Crystal  Symmetry  System  Theory  Remark  Result
ordered Sn0.2Ge0.8S0.2Se0.8(11-20)  R3m  7.9 Å thin film  HISS  -  ionization energy 5.40 eV
Hf2O  Pnnm  Se substituting for O, 1 in 8  DFT-r2SCAN  -  density of states within about 0.4 eV of the Fermi energy 0.325 states/eV per atom
cubic Gd2O3  -  vanadium incorporated on the gadolinium sublattice (site 2 of 2), 1 in every 16 substituted  DFT-PBEsol  -  lattice constant a 10.63 angstrom; ⟨d⟩ from the doped site to its 6 NNs 2.115 angstrom; volumetric strain based on volume per atom -2.381 %
Cu2GeS3  Imm2  rhodium incorporated on the germanium sublattice (Rh_{Ge}), 1 in every 5 substituted  DFT-r2SCAN  -  density of states within about 0.4 eV of the Fermi energy 0.226 states/eV per atom
Cu2ZnIn2S5  Cm  -  MACE-MPA-0 (machine-learned potential)  -  volume per atom 21.6 Å³ per atom
RuPdGa2  P4/mmm  (110) surface, 10.8 Å film  PET-MAD-S 1.6 (machine-learned potential)  -  E_surf 1.53 J m-2
YScIr(001)  Pnma  17.1 Å thin film  DFT-PBEsol  -  E_vac − E_F 3.05 eV
Y8Te  P-62m  neutral xenon interstitial defect (Xe_{i}), 27-atom cell, Y-rich growth conditions  r2SCAN+D3(BJ)-ATM+SOC  doubtful: it includes the strain energy of another functional's geometry  formation energy E_f 4.14 eV
In2AlAs3  C2  -  DFT-HSE06  doubtful: it includes the strain energy of another functional's geometry  formation energy -0.45 eV per atom
FeRuCo8Cu6  Fmmm  -  DFT-PBEsol  -  net magnetic moment μ 1.04 μB/atom
Co3PtCu5  Fmm2  -  DFT-r2SCAN  -  density 10.74 g cm⁻³; mean nearest-neighbour (NN) spacing 2.480 angstrom; lattice constant a 3.689 angstrom; b-axis lattice constant 10.59 angstrom; c-axis lattice parameter 10.92 angstrom; average distance from Co to its 12 nearest neighbors 2.551 angstrom
MgBeSe2(11-20)  P3m1  5.8 Å thin film  PBE0@PBE  -  calculated direct band gap 4.590 eV
ordered ScAl1.5In0.5Te4  C2/m  -  BLYP  doubtful: it includes the strain energy of another functional's geometry  alloy formation enthalpy from the Imma parent compounds ScIn2Te4 and ScAl2Te4 1.729 meV per atom
Mg2NiAg  Fm-3m  -  DFT-PBEsol  -  elastic constant C44 60.52 GPa; Poisson's ratio ν_H in the Hill approximation 0.331
Co2NiCu  R3m  -  DFT-PBEsol  -  net magnetic moment μ 0.92 μB/atom
In6Sn7  R-3m  -  DFT-r2SCAN  doubtful: it includes the strain energy of another functional's geometry  formation energy 0.17 eV per atom